AgIrTi6 (Pm-3, no. 200) / MACE-MPA-0 (machine-learned potential) (remark: without LO-TO splitting) / highest zone-center phonon 255 cm-1
rutile titanium dioxide (P42/mnm, no. 136), +3% biaxial strain in the (100) plane, other dimensions held / PET-MAD-S 1.6 (machine-learned potential) / lowest optical phonon at the zone centre (negative if imaginary) -229.3 cm⁻¹
W3ZrHf4C8 (Cm, no. 8), -1.2% biaxial strain in the (001) plane / SevenNet-0 (machine-learned potential) / energy relative to the unstrained cell 3.325 meV/atom / mean in-plane stress, positive in tension -3.828 GPa
Ti3NbO8 (Pmm2, no. 25), +3% biaxial strain in the (100) plane / r²SCAN / density of states within about 0.4 eV of the Fermi level 0.509 states/eV per atom / energy relative to the unstrained cell 19.48 meV/atom / mean in-plane stress, positive in tension 5.864 GPa
HfSn3F10 (Pmmm, no. 47), at 9 GPa / GGA-PBE (remark: doubtful) / hole mass (harmonic mean over directions) 2.042 m_e
InGaZnO4 (R3m), -0.75% biaxial strain in the (0001) plane / GGA-PBE / energy relative to the unstrained cell 1.100 meV/atom / mean in-plane stress, positive in tension -1.957 GPa
AuLaSrSi3 (Amm2, no. 38) / GGA-PBEsol (remark: doubtful) / density of states within about 0.4 eV of the Fermi level 0.427 states/eV per atom
Sn2GeMgO4, two-dimensional crystal, +0.8% uniaxial strain along a shortest lattice vector / GGA-PBEsol (remark: doubtful) / ionization potential 4.6 eV
ordered Sn0.1Si0.4Ge0.5 (I-4m2, no. 119), +2% uniaxial strain along [001], other dimensions held / GGA-PBEsol (remark: doubtful: the gap is so narrow that the bands may be inverted) / electron effective mass 0.26 m_e
calcite-type indium borate (R-3c, no. 167) / GGA-PBEsol / lattice constant a 4.856 Å / lattice constant c 15.45 Å / density 5.484 g/cm³ / mean distance to the nearest neighbour 1.540 Å / shortest distance from B to its first shell of neighbours 1.383 Å / longest distance from B to its first shell of neighbours 1.383 Å [experimental value: a = 4.78, c = 15.49 Å (G0_1 (calcite type))]
ZnAg2O2 (P21/c, no. 14) / GGA-PBE / formation energy -0.5 eV/atom
ordered Ga0.75Al0.25P0.5As0.5 (Cm, no. 8) / SevenNet-0 (machine-learned potential) / volume 22 Å³/atom